Calculated properties

* a 5-atom Ag cluster on Ti(0001), lowest form found, unreacted with the surface: RPBE (remark: the same calculation in r2SCAN+rVV10 missed its lab check; the slab's magnetism may be an artefact) energy released per atom when isolated adatoms aggregate into the cluster (positive if exothermic) 0.05 eV, formation energy per atom relative to the bulk metal -0.44 eV, energy released per atom on forming the adsorbed cluster from free gas-phase atoms (positive if exothermic) 2.46 eV, fragmentation energy into adsorbed clusters of 3 and 2 atoms -0.01 eV
* a-Ga<sub>2</sub>O<sub>3</sub>, 14 non-hydroxyl O atoms (those within 4 Å of the defect) at interstitial H (charge +1; as a hydroxyl; nearest metals Ga at 2.2 Å, Ga at 2.3 Å, Ga at 2.6 Å, Ga at 2.9 Å and Ga at 2.9 Å): r2SCAN (remark: not checked against measurements; a learned potential made the glass; includes a lasting rearrangement of the glass; without the cell's charged background, about 0.2 eV higher per unit of positive charge) average initial-state O 1s BE shift vs. the same atoms in the defect-free cell 0.12 eV
* monoclinic tungsten trioxide in #14, F at an interstitial site (F<sub>i</sub>), Δμ<sub>i</sub> = 0 for all elements, relative to the elemental phases: HSE06 (remark: a lower state may be missing; the guest may have taken a host atom's site; not checked against measurements) formation energy for E<sub>F</sub> in the middle of the band gap -0.28 eV, energetically most favorable charge state, Fermi level halfway between VBM and CBM 3 e, defect formation energy ΔH<sub>D</sub>,q (q = +3, E<sub>F</sub> = E<sub>V</sub>) -4.94 eV
* gaseous MoClI⁻, sextet, anion of: chloroiodomolybdenum: ωB97X-D3(BJ) energy of zero-point vibrations 0.037 eV